Simulation summary

| formula | space group | method | total magnetic moment per atom [μB/atom] |
|---|---|---|---|
| ThNi2Pt3 | P6/mmm | r2SCAN meta-GGA | 0.0 |